DFT results

| formula | symmetry | theory | result |
|---|---|---|---|
| K2TlAuCl6 | P-1 | r2SCAN+rVV10 | ΔE_hull 63 meV/atom; cohesive energy of the solid 2.94 eV/atom; ρ_calc 4.10 g/cm^3; formation enthalpy with spin-orbit coupling -1.337 eV/atom |
| orthorhombic MnSe2O5 | Pbcn | r2SCAN+U | bulk elastic modulus 59 GPa |
| Sr2CoF6 | P21/c | r2SCAN+U | depth of the other spin channel's band edge below the valence band maximum 0.59 eV; onset of opposite-spin states above the bottom of the conduction band 1.24 eV |
| monoclinic Cs3Rb2H5 | C2/m | r2SCAN+rVV10 | b-axis electron effective mass 0.43 m₀; electron eff. mass (3° off the (100) normal) 0.75 m₀; m_e* at 3° from c 1.2 m₀ |
| tetragonal Hf4RhGa | I422 | r2SCAN | V_zz at the Hf nucleus 12.9 ×10²¹ V/m²; EFG asymmetry (Hf) 0.62; magnitude of C_Q(Hf) 1051 MHz; highest Hf NQR frequency 216 MHz; V_zz at the Rh nucleus -2.69 ×10²¹ V/m²; EFG asymmetry (Rh) 0.00 |
| hexagonal Hf3NiRh2Ga3 | P-62m | r2SCAN | unscreened Drude plasma frequency ħω_p 2.63 eV; lowest of the three principal unscreened plasma energies 1.42 eV; lowest plasmon excitation energy 17.52 eV; α_s (opaque sample) 46 %; visible light transmission (VLT) through a 10 nm film 21 %; width of the hyperbolic region 0.18 eV |
| Pd7InBi2As2 | C2/m | r2SCAN | cell volume per atom 19.3 Å^3/atom |
| orthorhombic Rb2CuBr3 | Pnma | r2SCAN+rVV10 | C44 10.0 GPa; C55 12.0 GPa; C66 8.4 GPa |
| KTl2PaI8 | P2/m | r2SCAN+rVV10 | d_NN(Pa–I) 2.93 angstrom; d_NN(Tl–I) 3.21 angstrom; d_NN(K–I) 3.38 angstrom |
| cubic Rh3Sn | Pm-3m | r2SCAN | d_NN(Rh–Rh) 2.77 angstrom; d_NN(Rh–Sn) 2.77 angstrom |
| CaCuIn | P-62m | r2SCAN | d_NN(Cu–In) 2.77 angstrom; d_NN(Ca–Cu) 3.04 angstrom |
| tetragonal Ba2Ca2Sb2Se | I4/mmm | r2SCAN+rVV10 | electron effective mass for density of states calculations 0.36 m₀; CB effective density of states at room temperature 5.4e+18 per cm³; energy separation between the two lowest conduction bands 0.69 eV; hole effective mass m_h* 0.57 m₀; hole density-of-states effective mass 1.5 m₀; VB effective density of states at room temperature 4.7e+19 per cm³ |